DFT results

formula; system; theory; remark; result
Ru(0001)-supported Mn3 cluster; lowest form found, unreacted with the surface; r²SCAN+rVV10; this method missed its lab check; "energy gain per atom on clustering of isolated adatoms (positive if clustering is favourable) 0.07 eV; ΔE for detaching one adatom to infinite separation on the surface 0.20 eV; average energy per atom needed to remove all atoms of the cluster from the surface to vacuum as free atoms 3.71 eV"
supported Cu_3 cluster on 1L HfS2 (1T polytype); lowest form found, unreacted with the surface; rev-vdW-DF2; "the same calculation in r2SCAN+rVV10 missed its lab check; a cluster changed between flat and heaped in this method; the flat form isn't level"; "energy gain per atom on clustering of isolated adatoms (positive if clustering is favourable) -0.26 eV; ΔE for detaching one adatom to infinite separation on the surface -0.15 eV; per-atom energy with the bulk metal as zero 1.27 eV; average energy per atom needed to remove all atoms of the cluster from the surface to vacuum as free atoms 2.33 eV"
a 2-atom Cu cluster on bare ZrN(100); lowest form found, unreacted with the surface; r²SCAN+rVV10; this method missed its lab check; "energy gain per atom on clustering of isolated adatoms (positive if clustering is favourable) 0.37 eV; ΔE for detaching one adatom to infinite separation on the surface 0.74 eV; per-atom energy with the bulk metal as zero 1.29 eV; average energy per atom needed to remove all atoms of the cluster from the surface to vacuum as free atoms 2.85 eV"
Ti_2 on TiN(111) whose next N layer is fully replaced by O; lowest form found, unreacted with the surface; r²SCAN+rVV10; "this method missed its lab check; an idealized termination"; "energy gain per atom on clustering of isolated adatoms (positive if clustering is favourable) -0.48 eV; ΔE for detaching one adatom to infinite separation on the surface -0.96 eV; per-atom energy with the bulk metal as zero 0.10 eV; average energy per atom needed to remove all atoms of the cluster from the surface to vacuum as free atoms 4.77 eV"
adsorbed bismuth cluster of 5 atoms on graphene; lowest form found, unreacted with the surface; r²SCAN+rVV10; this method missed its lab check; "energy gain per atom on clustering of isolated adatoms (positive if clustering is favourable) 1.78 eV; ΔE for detaching one adatom to infinite separation on the surface 1.25 eV; average energy per atom needed to remove all atoms of the cluster from the surface to vacuum as free atoms 1.96 eV; binding energy relative to separate adsorbed clusters of 3 and 2 atoms (positive if bound) 2.30 eV"
gold cluster (n = 6) on a bare WC(0001) substrate with an tungsten-terminated surface; lowest form found, unreacted with the surface; r²SCAN+rVV10; "this method missed its lab check; a larger cell may hold a lower, longer shape"; "energy gain per atom on clustering of isolated adatoms (positive if clustering is favourable) 0.04 eV; ΔE for detaching one adatom to infinite separation on the surface 0.12 eV; per-atom energy with the bulk metal as zero -0.38 eV; average energy per atom needed to remove all atoms of the cluster from the surface to vacuum as free atoms 4.20 eV; binding energy relative to separate adsorbed clusters of 4 and 2 atoms (positive if bound) 0.26 eV; binding energy relative to separate adsorbed clusters of 3 and 3 atoms (positive if bound) 0.36 eV"
cluster of 2 W atoms on freestanding single-layer MoS2 with one S vacancy per 16 top-layer S sites; lowest form found, unreacted with the surface; rev-vdW-DF2; "the same calculation in r2SCAN+rVV10 missed its lab check; each separated part has a vacancy of its own; rests on an intact structure that is metastable against reacting with the surface; the flat form isn't level"; "energy gain per atom on clustering of isolated adatoms (positive if clustering is favourable) 0.32 eV; ΔE for detaching one adatom to infinite separation on the surface 0.64 eV"
Ni_6 cluster on the clean MgO(100) surface; lowest form found, unreacted with the surface; rev-vdW-DF2; the same calculation in r2SCAN+rVV10 missed its lab check; "energy gain per atom on clustering of isolated adatoms (positive if clustering is favourable) 1.35 eV; ΔE for detaching one adatom to infinite separation on the surface 1.61 eV; per-atom energy with the bulk metal as zero 1.72 eV; binding energy relative to separate adsorbed clusters of 4 and 2 atoms (positive if bound) 2.76 eV; binding energy relative to separate adsorbed clusters of 3 and 3 atoms (positive if bound) 2.47 eV"
6-atom Pt cluster on clean beta-phase Si3N4(0001); lowest form found, unreacted with the surface; PBEsol; "the same calculation in r2SCAN+rVV10 missed its lab check; the surface is metastable, as it has a lower form; the flat form isn't level"; "energy gain per atom on clustering of isolated adatoms (positive if clustering is favourable) -0.12 eV; ΔE for detaching one adatom to infinite separation on the surface -0.12 eV; per-atom energy with the bulk metal as zero 0.45 eV; binding energy relative to separate adsorbed clusters of 4 and 2 atoms (positive if bound) -0.60 eV; binding energy relative to separate adsorbed clusters of 3 and 3 atoms (positive if bound) -1.04 eV"
Ti_5 on one layer of hexagonal BN (h-BN); lowest form found, unreacted with the surface; PBEsol; the same calculation in r2SCAN+rVV10 missed its lab check; "energy gain per atom on clustering of isolated adatoms (positive if clustering is favourable) 2.46 eV; ΔE for detaching one adatom to infinite separation on the surface 3.17 eV; per-atom energy with the bulk metal as zero 2.24 eV; average energy per atom needed to remove all atoms of the cluster from the surface to vacuum as free atoms 3.59 eV; binding energy relative to separate adsorbed clusters of 3 and 2 atoms (positive if bound) 3.55 eV"
a 6-atom Co cluster on bare cubic TaN(100), distorted; lowest form found, unreacted with the surface; PBEsol; "the same calculation in r2SCAN+rVV10 missed its lab check; a soft, vacancy-free slab, unlike the real crystal; the flat form isn't level"; "energy gain per atom on clustering of isolated adatoms (positive if clustering is favourable) 0.75 eV; per-atom energy with the bulk metal as zero 1.17 eV; average energy per atom needed to remove all atoms of the cluster from the surface to vacuum as free atoms 4.65 eV; binding energy relative to separate adsorbed clusters of 4 and 2 atoms (positive if bound) 1.21 eV; binding energy relative to separate adsorbed clusters of 3 and 3 atoms (positive if bound) 1.43 eV"
a 4-atom Ta cluster on Si(111), with one CH3 on each top Si atom; lowest form found, unreacted with the surface; HSE06+D3(BJ)//r²SCAN+rVV10; "the same calculation in r2SCAN+rVV10 missed its lab check; may include a change of the surface itself; rests on an intact structure that is metastable against reacting with the surface"; energy gain per atom on clustering of isolated adatoms (positive if clustering is favourable) 3.57 eV
4-atom In cluster on the hydroxylated α-Al2O3(0001) surface (bridging OH density 15.3 nm⁻²); lowest form found, unreacted with the surface; rev-vdW-DF2; the same calculation in r2SCAN+rVV10 missed its lab check; "energy gain per atom on clustering of isolated adatoms (positive if clustering is favourable) 0.73 eV; ΔE for detaching one adatom to infinite separation on the surface 1.43 eV; average energy per atom needed to remove all atoms of the cluster from the surface to vacuum as free atoms 1.60 eV; binding energy relative to separate adsorbed clusters of 2 and 2 atoms (positive if bound) 1.69 eV"
a 3-atom Co cluster on Ta(110); lowest form found, unreacted with the surface; r²SCAN+rVV10; this method missed its lab check; "energy gain per atom on clustering of isolated adatoms (positive if clustering is favourable) 0.02 eV; ΔE for detaching one adatom to infinite separation on the surface 0.06 eV; average energy per atom needed to remove all atoms of the cluster from the surface to vacuum as free atoms 4.67 eV"
monolayer WSe2 with an adsorbed W_2 cluster; lowest form found, unreacted with the surface; rev-vdW-DF2; "the same calculation in r2SCAN+rVV10 missed its lab check; rests on an intact structure that is metastable against reacting with the surface"; "energy gain per atom on clustering of isolated adatoms (positive if clustering is favourable) 2.08 eV; ΔE for detaching one adatom to infinite separation on the surface 4.16 eV; per-atom energy with the bulk metal as zero 5.32 eV; average energy per atom needed to remove all atoms of the cluster from the surface to vacuum as free atoms 3.41 eV"
a 5-atom Ti cluster on W(110); lowest form found, unreacted with the surface; PBEsol; the same calculation in r2SCAN+rVV10 missed its lab check; "energy gain per atom on clustering of isolated adatoms (positive if clustering is favourable) 0.36 eV; ΔE for detaching one adatom to infinite separation on the surface 0.41 eV; per-atom energy with the bulk metal as zero -0.39 eV; average energy per atom needed to remove all atoms of the cluster from the surface to vacuum as free atoms 6.21 eV; binding energy relative to separate adsorbed clusters of 3 and 2 atoms (positive if bound) 0.69 eV"
monolayer WS2 with an adsorbed Ir_4 cluster; lowest form found, unreacted with the surface; PBEsol; the same calculation in r2SCAN+rVV10 missed its lab check; "energy gain per atom on clustering of isolated adatoms (positive if clustering is favourable) 1.39 eV; ΔE for detaching one adatom to infinite separation on the surface 2.33 eV; per-atom energy with the bulk metal as zero 3.24 eV; average energy per atom needed to remove all atoms of the cluster from the surface to vacuum as free atoms 5.13 eV"
Mo_n (n = 6) on an α-cristobalite SiO2(101) slab carrying 4.9 surface Si-CH3 units per nm²; lowest form found, unreacted with the surface; r²SCAN+rVV10; "this method missed its lab check; rests on an intact structure that is metastable against reacting with the surface"; "energy gain per atom on clustering of isolated adatoms (positive if clustering is favourable) 2.55 eV; ΔE for detaching one adatom to infinite separation on the surface 3.87 eV; per-atom energy with the bulk metal as zero 3.19 eV; average energy per atom needed to remove all atoms of the cluster from the surface to vacuum as free atoms 2.80 eV; binding energy relative to separate adsorbed clusters of 4 and 2 atoms (positive if bound) 4.84 eV; binding energy relative to separate adsorbed clusters of 3 and 3 atoms (positive if bound) 6.52 eV"
a 3-atom Ru cluster on bare α-MoO3(010); lowest form found, unreacted with the surface; r²SCAN+rVV10; this method missed its lab check; "energy gain per atom on clustering of isolated adatoms (positive if clustering is favourable) 0.67 eV; per-atom energy with the bulk metal as zero 2.21 eV; average energy per atom needed to remove all atoms of the cluster from the surface to vacuum as free atoms 4.46 eV"
clean m-HfO2(-111) surface with an adsorbed W_2 cluster; lowest form found, unreacted with the surface; rev-vdW-DF2; "the same calculation in r2SCAN+rVV10 missed its lab check; rests on an intact structure that is metastable against reacting with the surface"; "energy gain per atom on clustering of isolated adatoms (positive if clustering is favourable) 1.87 eV; ΔE for detaching one adatom to infinite separation on the surface 3.75 eV; per-atom energy with the bulk metal as zero 4.22 eV; average energy per atom needed to remove all atoms of the cluster from the surface to vacuum as free atoms 4.51 eV"
a 3-atom Ta cluster on Ti(0001); lowest form found, unreacted with the surface; r²SCAN+rVV10; "this method missed its lab check; the slab's magnetism may be an artefact"; "energy gain per atom on clustering of isolated adatoms (positive if clustering is favourable) 1.05 eV; ΔE for detaching one adatom to infinite separation on the surface 2.29 eV; per-atom energy with the bulk metal as zero 1.31 eV; average energy per atom needed to remove all atoms of the cluster from the surface to vacuum as free atoms 7.00 eV"
cluster of 3 platinum atoms on a (0001)-oriented 4H-SiC substrate passivated with one H per uppermost Si atom; lowest form found, including any reaction with the surface; r²SCAN+rVV10; "this method missed its lab check; it reacts with the surface, and a lower structure may well be missing"; "energy gain per atom on clustering of isolated adatoms (positive if clustering is favourable) 0.84 eV; per-atom energy with the bulk metal as zero 1.00 eV; average energy per atom needed to remove all atoms of the cluster from the surface to vacuum as free atoms 5.11 eV"
a 2-atom Rh cluster on bare wurtzite ZnO(10-10); lowest form found, unreacted with the surface; rev-vdW-DF2; "the same calculation in r2SCAN+rVV10 missed its lab check; rests on an intact structure that is metastable against reacting with the surface"; "energy gain per atom on clustering of isolated adatoms (positive if clustering is favourable) 0.84 eV; ΔE for detaching one adatom to infinite separation on the surface 1.68 eV; per-atom energy with the bulk metal as zero 2.73 eV; average energy per atom needed to remove all atoms of the cluster from the surface to vacuum as free atoms 3.38 eV"
In_4 cluster on the clean AlN(10-10) surface; lowest form found, unreacted with the surface; PBEsol; the same calculation in r2SCAN+rVV10 missed its lab check; "energy gain per atom on clustering of isolated adatoms (positive if clustering is favourable) 0.51 eV; ΔE for detaching one adatom to infinite separation on the surface 0.90 eV; average energy per atom needed to remove all atoms of the cluster from the surface to vacuum as free atoms 2.56 eV; binding energy relative to separate adsorbed clusters of 2 and 2 atoms (positive if bound) 1.13 eV"
supported Rh_3 cluster on 1L PtSe2 (1T polytype); lowest form found, unreacted with the surface; PBEsol; "the same calculation in r2SCAN+rVV10 missed its lab check; rests on an intact structure that is metastable against reacting with the surface; the flat form isn't level"; "energy gain per atom on clustering of isolated adatoms (positive if clustering is favourable) 0.42 eV; per-atom energy with the bulk metal as zero 2.39 eV; average energy per atom needed to remove all atoms of the cluster from the surface to vacuum as free atoms 4.28 eV"
Sb_6 cluster on the clean GaN(10-10) surface; lowest form found, unreacted with the surface; PBEsol; "the same calculation in r2SCAN+rVV10 missed its lab check; a larger cell may hold a lower, longer shape"; "energy gain per atom on clustering of isolated adatoms (positive if clustering is favourable) 1.06 eV; ΔE for detaching one adatom to infinite separation on the surface 0.82 eV; average energy per atom needed to remove all atoms of the cluster from the surface to vacuum as free atoms 3.48 eV; binding energy relative to separate adsorbed clusters of 4 and 2 atoms (positive if bound) 0.31 eV; binding energy relative to separate adsorbed clusters of 3 and 3 atoms (positive if bound) 1.63 eV"
Au_5 on clean tetragonal W2N(001) (β-Mo2N structure); lowest form found, unreacted with the surface; RPBE; "the same calculation in r2SCAN+rVV10 missed its lab check; the surface is metastable, as it has a lower form"; "energy gain per atom on clustering of isolated adatoms (positive if clustering is favourable) -0.09 eV; per-atom energy with the bulk metal as zero -0.57 eV; average energy per atom needed to remove all atoms of the cluster from the surface to vacuum as free atoms 3.02 eV; binding energy relative to separate adsorbed clusters of 3 and 2 atoms (positive if bound) 1.24 eV"
Ag_2 cluster on the clean TaC(100) surface; lowest form found, unreacted with the surface; r²SCAN+rVV10; this method missed its lab check; "energy gain per atom on clustering of isolated adatoms (positive if clustering is favourable) 0.26 eV; ΔE for detaching one adatom to infinite separation on the surface 0.53 eV; per-atom energy with the bulk metal as zero 1.09 eV; average energy per atom needed to remove all atoms of the cluster from the surface to vacuum as free atoms 2.08 eV"
a 6-atom Ni cluster on bare NiAl(110); lowest form found, unreacted with the surface; RPBE; the same calculation in r2SCAN+rVV10 missed its lab check; "energy gain per atom on clustering of isolated adatoms (positive if clustering is favourable) 0.34 eV; ΔE for detaching one adatom to infinite separation on the surface 0.56 eV; per-atom energy with the bulk metal as zero 0.56 eV; average energy per atom needed to remove all atoms of the cluster from the surface to vacuum as free atoms 3.58 eV; binding energy relative to separate adsorbed clusters of 3 and 3 atoms (positive if bound) 1.03 eV"
Co(0001)-supported Sn2 cluster; lowest form found, unreacted with the surface; RPBE; the same calculation in r2SCAN+rVV10 missed its lab check; "energy gain per atom on clustering of isolated adatoms (positive if clustering is favourable) 0.11 eV; ΔE for detaching one adatom to infinite separation on the surface 0.22 eV; average energy per atom needed to remove all atoms of the cluster from the surface to vacuum as free atoms 3.49 eV"
cluster of 2 copper atoms on the molybdenum (110) surface with half a monolayer of oxygen ordered (2×1) in threefold hollow sites; lowest form found, unreacted with the surface; RPBE; "the same calculation in r2SCAN+rVV10 missed its lab check; rests on an intact structure that is metastable against reacting with the surface"; "energy gain per atom on clustering of isolated adatoms (positive if clustering is favourable) 0.15 eV; ΔE for detaching one adatom to infinite separation on the surface 0.30 eV; per-atom energy with the bulk metal as zero 0.74 eV; average energy per atom needed to remove all atoms of the cluster from the surface to vacuum as free atoms 2.30 eV"
supported Mo_2 cluster on 1L SnS2 (1T polytype); lowest form found, unreacted with the surface; r²SCAN+rVV10; "this method missed its lab check; rests on an intact structure that is metastable against reacting with the surface; the flat form isn't level"; "energy gain per atom on clustering of isolated adatoms (positive if clustering is favourable) -0.54 eV; ΔE for detaching one adatom to infinite separation on the surface -1.08 eV; per-atom energy with the bulk metal as zero 2.75 eV; average energy per atom needed to remove all atoms of the cluster from the surface to vacuum as free atoms 3.23 eV"